Compound; System; Theory; Remark; Result
amorphous InGaZnO4 (a-InGaZnO4); O atom (bonded to 1 In and 2 Zn at 1.93 to 2.12 Å), melt-quench model no. 3, without defects; LAK on r2SCAN geometries; "such values missed their lab check; a learned potential made the glass"; ¹⁷O C_Q 4.05 MHz
a-InGaZnO (In:Ga:Zn = 1:1:2); "O atom (bonded to 2 In, 1 Ga and 1 Zn; 2.99 Å from the defect) at interstitial H (charge -1; as H on metal; nearest metals Zn at 1.5 Å, In at 2.0 Å, In at 3.3 Å, Zn at 3.6 Å and In at 3.7 Å)"; HSE06 on r2SCAN geometries; "such values missed their lab check; a learned potential made the glass; usually not the lowest form at this charge; includes a lasting rearrangement of the glass; the sign means little, as η is near 1"; ¹⁷O C_Q 1.50 MHz
amorphous InGaO_x (In/Ga = 3/1); "O atom (bonded to 3 In; 2.98 Å from the defect) at an O vacancy holding one H (charge -1; as H on metal; the missing O was bonded to 3 In and 1 Ga; nearest metals In at 2.0 Å, Ga at 2.1 Å, In at 2.5 Å, In at 3.3 Å and In at 3.6 Å)"; r2SCAN; "such values missed their lab check; a learned potential made the glass; it may ionize in a larger cell; metals trap two of the electrons, and in HSE06 such forms are almost never as stable as charge +1; includes a lasting rearrangement of the glass"; "¹⁷O C_Q 5.56 MHz; η_Q 0.60"
a-InGaZnO (In:Ga:Zn = 2:2:1); "O atom (bonded to 3 In and 1 Ga; 3.09 Å from the defect) at interstitial H (charge -1; as a hydroxyl; nearest metals Ga at 2.6 Å, In at 2.6 Å, Ga at 2.6 Å, In at 2.7 Å and Ga at 3.1 Å)"; LAK on r2SCAN geometries; "such values missed their lab check; a learned potential made the glass; it may ionize in a larger cell; metals trap two of the electrons, and in HSE06 such forms are almost never as stable as charge +1"; ¹⁷O C_Q 2.28 MHz
a-InGaZnO (In:Ga:Zn = 2:1:1); "O atom (bonded to 3 In and 1 Zn; 3.78 Å from the defect) at an O vacancy (charge +2; the missing O was bonded to 4 In; nearest metals In at 2.1 Å, In at 2.2 Å, In at 2.6 Å, In at 2.9 Å and In at 3.5 Å)"; HSE06 on r2SCAN geometries; "such values missed their lab check; a learned potential made the glass"; ¹⁷O C_Q -3.30 MHz
a-InGaZnO (In:Ga:Zn = 3:1:2); O atom (bonded to 3 In and 1 Zn at 2.07 to 2.30 Å), melt-quench model no. 3, without defects; r2SCAN with semicore states; "such values missed their lab check; a learned potential made the glass; the sign means little, as η is near 1"; ¹⁷O C_Q -2.30 MHz
amorphous Ga2O3 (a-Ga2O3); "O atom (bonded to 3 Ga; 2.63 Å from the defect) at interstitial H (charge -1; as H on metal; nearest metals Ga at 1.6 Å, Ga at 2.2 Å, Ga at 2.5 Å, Ga at 2.6 Å and Ga at 3.2 Å)"; LAK on r2SCAN geometries; "such values missed their lab check; a learned potential made the glass; usually not the lowest form at this charge; includes a lasting rearrangement of the glass"; ¹⁷O C_Q 5.09 MHz
amorphous In-Ga-Zn oxide (In:Ga:Zn = 1:1:4); "O atom (bonded to 3 Zn; 3.36 Å from the defect) at an O vacancy (charge 0; the missing O was bonded to 1 In and 3 Zn; nearest metals Zn at 1.5 Å, Zn at 1.7 Å, In at 1.9 Å, Zn at 2.5 Å and Zn at 3.6 Å)"; HSE06 on r2SCAN geometries; "such values missed their lab check; a learned potential made the glass"; ¹⁷O C_Q 3.97 MHz